formula & symmetry & functional & remark & formation energy referenced to the Fmm2 phases of PdNi$_{3}$B$_{2}$ and PtNi$_{3}$B$_{2}$ [meV atom⁻¹] \\
\hline
Ni$_{6}$PtPdB$_{4}$ & Amm2 & WC & doubtful: it includes the strain energy of another functional's geometry & -0.290 \\